| Compound | System | Theory | Remark | Result |
|---|---|---|---|---|
| unpassivated silicon (100) in the p(2×2) tilted-dimer structure | surface Si atom (bonded to 3 Si, and to W of the adsorbate; 0.2 Å below the adsorbate-free surface's top heavy atom; one of 2 alike) beside reacted WCl5 (split into Cl3W (on Si) and 2 × Cl (on Si)), adsorbate coverage of 0.85 per nm² | r2SCAN+rVV10 | other products may be lower | d_min(Si–Si) 2.35 angstrom; length of the longest silicon–silicon bond 2.45 angstrom; Si–W(ads) bond length 2.57 angstrom |
| Ge3≡Ge• dangling bond near the HfO2/Ge(001) interface | 0.7 Å into the Ge from interface 2, the lower (001) face of Ge against HfO2, total charge 0, reaction: Ge-H + H′2 → Ge-H′ + HH′ | r2SCAN | one path at one site in one model; an end point may not be fully relaxed; the path dips below its start; not checked against measurements | ΔE_rxn 0.00 eV |
| unpassivated germanium (100) in the p(2×2) tilted-dimer structure | C atom (bonded to H, 2 C and Ru; one of 9 alike) of intact adsorbed RuCp2, adsorbate coverage of 0.78 per nm² | HSE06 ΔSCF on r2SCAN+rVV10 geometries | not checked against measurements; partly dissociated, with a bond stretched by over 18% | core-level C 1s binding-energy shift (relative to C bonded to H, 2 C and Ru in gaseous RuCp2) -0.40 eV |
| hydroxylated α-Al2O3(0001) with 15.3 bridging OH per nm² | reaction O-H* + AlMe2Cl → O-AlMe2* + HCl (first ligand exchange), in-plane supercell area of 1.37 nm² | rev-vdW-DF2//r2SCAN+rVV10 | r2SCAN+rVV10 missed its lab check on barriers; a lower path may exist; the saddle may be that of another motion | activation energy E_a measured from the adsorbed state 1.27 eV; E_TS relative to the separated reactants -0.57 eV; transition-state energy relative to the adsorbed products 0.28 eV; overall E_a (max. rise from any state to a later state, incl. desorption) 1.55 eV |